With scalar-relativistic LDA, we obtain for the S–Re pair (neutral atoms, isolated) (energies in the center-of-mass system, collision at zero impact parameter, lowest state found) (remark: not checked against measurements) a distance of closest approach at 300 eV of 0.815 Å, a distance of closest approach at 1000 eV of 0.582 Å and a distance of closest approach at 3000 eV of 0.4114 Å. Calculations on the He–Mg pair (neutral atoms, isolated) (energies in the center-of-mass system, collision at zero impact parameter, lowest state found) with scalar-relativistic CCSD(T) (remark: not checked against measurements) yield a distance of closest approach at 1000 eV of 0.1528 Å and a distance of closest approach at 3000 eV of 0.0742 Å. Calculations on the Sr–Os pair (neutral atoms, isolated) (energies in the center-of-mass system, collision at zero impact parameter, lowest state found) with scalar-relativistic CCSD(T) (remark: not checked against measurements; lacks spin-orbit coupling, which matters here) yield a distance of closest approach at 1 eV of 1.980 Å, a distance of closest approach at 3 eV of 1.845 Å, a distance of closest approach at 10 eV of 1.635 Å, a distance of closest approach at 30 eV of 1.423 Å and a distance of closest approach at 100 eV of 1.172 Å. Calculations on the B–S pair (neutral atoms, isolated) (energies in the center-of-mass system, collision at zero impact parameter, lowest state found) with scalar-relativistic MP2 (remark: not checked against measurements) yield a distance of closest approach at 1 eV of 1.209 Å, a distance of closest approach at 3 eV of 1.172 Å, a distance of closest approach at 10 eV of 1.079 Å, a distance of closest approach at 30 eV of 0.928 Å, a distance of closest approach at 100 eV of 0.679 Å and a distance of closest approach at 300 eV of 0.4603 Å. With scalar-relativistic r²SCAN, we obtain for the Se–Tl pair (neutral atoms, isolated) (energies in the center-of-mass system, collision at zero impact parameter, lowest state found) (remark: not checked against measurements) a distance of closest approach at 300 eV of 0.947 Å, a distance of closest approach at 1000 eV of 0.702 Å and a distance of closest approach at 3000 eV of 0.514 Å. With scalar-relativistic LDA, we obtain for the H–Xe pair (neutral atoms, isolated) (energies in the center-of-mass system, collision at zero impact parameter, lowest state found) (remark: not checked against measurements) a distance of closest approach at 1 eV of 1.705 Å, a distance of closest approach at 3 eV of 1.413 Å, a distance of closest approach at 10 eV of 1.099 Å, a distance of closest approach at 30 eV of 0.833 Å, a distance of closest approach at 100 eV of 0.566 Å and a distance of closest approach at 300 eV of 0.368 Å. With scalar-relativistic ωB97M-V, we obtain for the Ge–Kr pair (neutral atoms, isolated) (energies in the center-of-mass system, collision at zero impact parameter, lowest state found) (remark: not checked against measurements) a distance of closest approach at 1000 eV of 0.609 Å and a distance of closest approach at 3000 eV of 0.4231 Å. With scalar-relativistic Hartree-Fock, we obtain for an isolated pair of neutral Mg and W atoms (lowest electronic state found, head-on collision, by centre-of-mass energy) (remark: not checked against measurements) a distance of closest approach at 300 eV of 0.766 Å, a distance of closest approach at 1000 eV of 0.541 Å and a distance of closest approach at 3000 eV of 0.3734 Å. With scalar-relativistic LDA, we obtain for the Sn–I pair (neutral atoms, isolated) (energies in the center-of-mass system, collision at zero impact parameter, lowest state found) (remark: not checked against measurements) a distance of closest approach at 1 eV of 2.038 Å, a distance of closest approach at 3 eV of 1.960 Å, a distance of closest approach at 10 eV of 1.791 Å, a distance of closest approach at 30 eV of 1.556 Å, a distance of closest approach at 100 eV of 1.258 Å and a distance of closest approach at 300 eV of 1.002 Å. Calculations on the Te–La pair (neutral atoms, isolated) (energies in the center-of-mass system, collision at zero impact parameter, lowest state found) with scalar-relativistic PBE0 (remark: not checked against measurements) yield a distance of closest approach at 1000 eV of 0.746 Å and a distance of closest approach at 3000 eV of 0.537 Å. Calculations on an isolated pair of neutral Mn and Bi atoms (lowest electronic state found, head-on collision, by centre-of-mass energy) with scalar-relativistic LDA (remark: not checked against measurements) yield a distance of closest approach at 300 eV of 0.900 Å, a distance of closest approach at 1000 eV of 0.661 Å and a distance of closest approach at 3000 eV of 0.4793 Å. With scalar-relativistic LDA, we obtain for an isolated pair of neutral He and B atoms (lowest electronic state found, head-on collision, by centre-of-mass energy) (remark: not checked against measurements) a distance of closest approach at 1000 eV of 0.0921 Å. Calculations on the Ba–Hf pair (neutral atoms, isolated) (energies in the center-of-mass system, collision at zero impact parameter, lowest state found) with scalar-relativistic ωB97M-V (remark: not checked against measurements; lacks spin-orbit coupling, which matters here) yield a distance of closest approach at 1 eV of 2.329 Å, a distance of closest approach at 3 eV of 2.131 Å, a distance of closest approach at 10 eV of 1.867 Å, a distance of closest approach at 30 eV of 1.587 Å, a distance of closest approach at 100 eV of 1.277 Å and a distance of closest approach at 300 eV of 1.007 Å. With scalar-relativistic CCSD(T), we obtain for a homonuclear pair of neutral niobium atoms in isolation (energies in the center-of-mass system, collision at zero impact parameter, lowest state found) (remark: not checked against measurements) a distance of closest approach at 1000 eV of 0.661 Å. With scalar-relativistic LDA, we obtain for an isolated pair of neutral Tc and W atoms (lowest electronic state found, head-on collision, by centre-of-mass energy) (remark: not checked against measurements; lacks spin-orbit coupling, which matters here) a distance of closest approach at 1 eV of 1.571 Å, a distance of closest approach at 3 eV of 1.542 Å, a distance of closest approach at 10 eV of 1.464 Å, a distance of closest approach at 30 eV of 1.335 Å and a distance of closest approach at 100 eV of 1.138 Å. With scalar-relativistic PBE0, we obtain for the N–Tl pair (neutral atoms, isolated) (energies in the center-of-mass system, collision at zero impact parameter, lowest state found) (remark: not checked against measurements; lacks spin-orbit coupling, which matters here) a distance of closest approach at 1 eV of 1.668 Å, a distance of closest approach at 3 eV of 1.555 Å, a distance of closest approach at 10 eV of 1.361 Å, a distance of closest approach at 30 eV of 1.155 Å and a distance of closest approach at 100 eV of 0.909 Å.